DFT results

[PW91] ordered MoS0.25Te1.75, nanosheet: density of states within about 0.2 eV of the Fermi level = 0.292 states/eV per atom
[revTPSS] RuWCN (P63mc): density of states within about 0.2 eV of the Fermi level = 0.613 states/eV per atom
[PBE] Ag2As2S3Te3 (Cm): density of states within about 0.2 eV of the Fermi level = 0.357 states/eV per atom
[BLYP] Pt6GeSi2 (P-62m), -1% uniaxial strain along [11-20]: density of states within about 0.2 eV of the Fermi level = 0.212 states/eV per atom
[PBEsol] Nb2CN (P3m1): density of states within about 0.2 eV of the Fermi level = 0.684 states/eV per atom
[r2SCAN] SrBaRu2O6 (Fm-3m), pressure: 2 GPa: density of states within about 0.2 eV of the Fermi level = 0.265 states/eV per atom, spin polarisation near the Fermi level = -56.58 %, largest spin moment on one atom = 1.628 μB
[PBE] Fe3TeO6 (R3), +0.75% [0001] uniaxial strain: density of states within about 0.2 eV of the Fermi level = 0.738 states/eV per atom, spin polarisation near the Fermi level = -39.15 %, largest spin moment on one atom = 3.650 μB, energy relative to the unstrained cell = 0.229 meV/atom, uniaxial stress, positive in tension = 0.724 GPa
[PBEsol] ordered Ta0.4Nb0.6N (P-6m2) (remark: doubtful): density of states within about 0.2 eV of the Fermi level = 0.081 states/eV per atom